## VO(OH)2 (C2/c)
r2SCAN+U+rVV10 and HSE06 results
maximum polar-mode LO frequency ωLO: 3300 1/cm

## TlScSe₂ (R3̄m, No. 166)
r2SCAN and r2SCAN+rVV10 results
maximum polar-mode LO frequency ωLO: 296 1/cm

## LiSb₃O₈ (P2₁/c, No. 14)
r2SCAN results
maximum polar-mode LO frequency ωLO: 844 1/cm

## In₅P₃S₃ (Pmm2, No. 25)
r2SCAN and r2SCAN+rVV10 results
maximum polar-mode LO frequency ωLO: 380 1/cm

## GaPOSe₃ (P1, No. 1)
r2SCAN results
maximum polar-mode LO frequency ωLO: 1014 1/cm

## TiSbS₃ (Pnma, No. 62)
r2SCAN+U+rVV10 and HSE06 results
maximum polar-mode LO frequency ωLO: 387 1/cm

## TeSe₂ (C2, No. 5)
r2SCAN and r2SCAN+rVV10 results
maximum polar-mode LO frequency ωLO: 195 1/cm

## CaMgNiF6 (P-31c)
r2SCAN+U and HSE06 results
maximum polar-mode LO frequency ωLO: 561 1/cm

## YAl₇N₈ (Cm, No. 8)
r2SCAN results
maximum polar-mode LO frequency ωLO: 878 1/cm

## Fe(C₄H₄N₈)(SCN)₂·2H₂O (P1̄, No. 2)
r2SCAN and r2SCAN+rVV10 results
maximum polar-mode LO frequency ωLO: 3414 1/cm

## MnGeN2 (Pna21)
r2SCAN and HSE06 results
maximum polar-mode LO frequency ωLO: 801 1/cm

## rhombohedral Cr₂S₃ (R3̄, No. 148)
PBEsol+U results
maximum polar-mode LO frequency ωLO: 391 1/cm

## CdP₂O₆ (C2/c, No. 15)
r2SCAN results
maximum polar-mode LO frequency ωLO: 1360 1/cm

## CaCO3-IIIb (P-1)
r2SCAN results
maximum polar-mode LO frequency ωLO: 1632 1/cm

## Cs₂TiGe₃O₉ (P6₃/m, No. 176)
r2SCAN results
maximum polar-mode LO frequency ωLO: 891 1/cm

## glaserite-type Rb₃Lu(PO₄)₂
r2SCAN results
remark: has imaginary modes
maximum polar-mode LO frequency ωLO: 1162 1/cm

## Ba₂Ag₂TeSF₂ (P4mm, No. 99)
r2SCAN results
maximum polar-mode LO frequency ωLO: 333 1/cm

## W₃Te₂Se₄ (P6̄m2, No. 187)
r2SCAN and r2SCAN+rVV10 results
maximum polar-mode LO frequency ωLO: 302 1/cm

## Ba₃AgBiO₆ (R3̄c, No. 167)
r2SCAN results
maximum polar-mode LO frequency ωLO: 538 1/cm

## Cs₂MoS₄ (Pnma, No. 62)
r2SCAN and r2SCAN+rVV10 results
maximum polar-mode LO frequency ωLO: 509 1/cm

## In₂S₃ (I4₁md, No. 109)
r2SCAN and r2SCAN+rVV10 results
maximum polar-mode LO frequency ωLO: 365 1/cm

## GeSe₂ (Fdd2, No. 43)
r2SCAN and r2SCAN+rVV10 results
maximum polar-mode LO frequency ωLO: 328 1/cm

## MgZnS₂ (Pmn2₁, No. 31)
r2SCAN results
maximum polar-mode LO frequency ωLO: 416 1/cm

## Cs2KAl3F12 (R-3m)
r2SCAN results
maximum polar-mode LO frequency ωLO: 788 1/cm

## beta-Li₃VO₄
r2SCAN results
maximum polar-mode LO frequency ωLO: 940 1/cm

## SrGd₂Al₂O₇ (I4/mmm, No. 139)
r2SCAN and HSE06 results
maximum polar-mode LO frequency ωLO: 786 1/cm

## Mg₂FeTeO₆ (P1, No. 1)
r2SCAN+U and HSE06 results
maximum polar-mode LO frequency ωLO: 752 1/cm

## KSeO₂F (P2₁/m, No. 11)
r2SCAN results
maximum polar-mode LO frequency ωLO: 926 1/cm

## PdAu2F8 (P21/c)
r2SCAN and HSE06 results
maximum polar-mode LO frequency ωLO: 638 1/cm

## Cs₂KCo(CN)₆ (P2₁/c, No. 14)
r2SCAN results
maximum polar-mode LO frequency ωLO: 2178 1/cm

## NaMg₂V₃O₁₀ (P1̄, No. 2)
r2SCAN results
maximum polar-mode LO frequency ωLO: 1033 1/cm

## Pb₃O₂Br₂ (Pnma, No. 62)
r2SCAN and r2SCAN+rVV10 results
maximum polar-mode LO frequency ωLO: 496 1/cm